{"formula": "Mo3WS12", "sg": "P4, No. 75", "xc": "PBEsol+DMFT", "max. long-lived d moment (PM state) [μ_B]": 0.054, "largest instantaneous d-electron local moment [μ_B]": 1.653}
{"formula": "Cu3AlS4", "sg": "I-42m, No. 121", "case": "+0.75% uniaxial strain along [001]", "xc": "GGA-PBEsol", "remark": "without LO-TO splitting", "top zone-centre optical mode [1/cm]": 424}
{"formula": "Pd3In", "sg": "Pm-3m, No. 221", "case": "-1% uniaxial strain along [001]", "xc": "PET-OMAD-S (machine-learned potential)", "remark": "without LO-TO splitting", "top zone-centre optical mode [1/cm]": 203}
{"formula": "AgSn2Te3", "sg": "Immm, No. 71", "case": "+3% uniaxial strain along [010]", "xc": "rMS-RPBEl", "DOS near EF (about ±0.2 eV) [states/eV per atom]": 0.386, "total energy per atom referenced to zero strain [meV atom⁻¹]": 6.077, "σ_uniaxial (tensile > 0) [GPa]": 2.278}
{"formula": "La2In2TeSe3", "sg": "Pm, No. 6", "xc": "TPSSh", "calculated band gap [eV]": 0.28}
{"formula": "In2SbGaAlAs5", "sg": "Cm", "case": "+1.5% uniaxial strain along [001]", "xc": "HSE", "calculated band gap [eV]": 0.62}
{"formula": "BaAlSb2O8", "sg": "P-3m1", "xc": "HSE", "mean atomic volume [A^3/atom]": 16.5}
{"formula": "CoAg5", "sg": "Cmmm, No. 65", "case": "on the lattice of PtAg5", "xc": "r²SCAN", "DOS near EF (about ±0.2 eV) [states/eV per atom]": 0.294, "spin polarisation in the vicinity of the Fermi level [%]": -10.07, "maximum local spin moment [μ_B]": 2.050}
{"formula": "GeSnSTe", "sg": "C2/m, No. 12", "xc": "SevenNet-l3i5 (machine-learned potential)", "bulk modulus B0 [GPa]": 47}
{"formula": "Ba2SrNiO4", "sg": "C2/c, No. 15", "xc": "GW (G0W0 from r2SCAN)", "calculated band gap [eV]": 2.78}
{"formula": "Ta3Ga2", "sg": "P4/mbm", "xc": "PET-OMAD-S (machine-learned potential)", "bulk modulus B0 [GPa]": 184}
{"formula": "Ta4V4AlSn3", "sg": "P2/m", "xc": "r²SCAN", "mean atomic volume [A^3/atom]": 16.9}
{"formula": "Nb2Ru", "sg": "P-3m1", "case": "at 6 GPa", "xc": "HISS", "mean atomic volume [A^3/atom]": 15.7}
{"formula": "Mg2Cd3Se2Te3", "sg": "Imm2, No. 44", "case": "at 2 GPa", "xc": "HSE", "calculated band gap [eV]": 2.04}
{"formula": "Cu2TiTe3", "sg": "Imm2, No. 44", "xc": "r²SCAN", "remark": "doubtful", "average electron effective mass [m_e]": 0.79}
{"formula": "Ca4TeSI2", "sg": "P2/m, No. 10", "xc": "PET-OMat-S (machine-learned potential)", "GH [GPa]": 16.80, "Young's modulus (Voigt–Reuss–Hill average) [GPa]": 42.12, "Poisson's ratio (Voigt–Reuss–Hill average)": 0.254, "polycrystalline longitudinal sound velocity [km/s]": 3.623, "S-wave velocity of the polycrystalline material [km/s]": 2.081, "θD from elastic constants [K]": 219.8}